Calculations on the reaction O-H* + HfI4 → O-HfI3* + HI at a full inhibitor layer of ethanol (bound by EtOH + OH* → C2H5O* + H2O; 5.9 per nm²), less one molecule per cell, on amorphous HfO₂ with 6.7×10¹⁴ OH/cm² (1.19 nm² cell) with r2SCAN+rVV10 (remark: not checked against measurements; one patch of a glass that a learned potential made) yield a reaction energy between isolated reactants and isolated products of 0.66 eV. Calculations on Al replacing Si (AlSi) in NiSi (Pnma, #62) (rich limits set by the pure elements or spontaneous vacancies, ignoring other compounds) with r²SCAN (remark: not checked against measurements) yield a dissolution energy of Al from bulk Al (Ni-rich) of -1.12 eV and a dissolution energy of Al from bulk Al (Si-rich) of -0.17 eV. Calculations on the reaction O-H* + Ru(EtCp)(dmpd) → O-Ru(dmpd)* + EtCpH (first ligand exchange; dmpd = 2,4-dimethylpentadienyl) on low-cristobalite SiO₂(101) with 4.9 single silanol groups per square nanometre (1.63 nm² cell) with r2SCAN+rVV10 yield a d(H–C) at the TS (bond formed) of 1.13 angstrom, a d(Ru–O) at the TS (bond formed) of 3.08 angstrom, a d(O–H) at the TS (bond cleaved) of 2.00 angstrom, a length of the shortest of 5 scissile Ru–C bonds in the TS geometry of 2.20 angstrom, a TS bond length r(Ru–C), longest of 5 bonds broken in the reaction of 2.38 angstrom and a lower bound on ν_imag at the transition state of 197 1/cm. Calculations on a substitutional H on an O site in amorphous gallium zinc oxide (Ga/Zn = 1/2) (charge 0, with H bonded to Ga at 1.65 Å, Zn at 1.94 Å, and 2.70 Å from the nearest O) with r²SCAN (remark: a learned potential made the glass) yield a QB(H) of -0.42 e.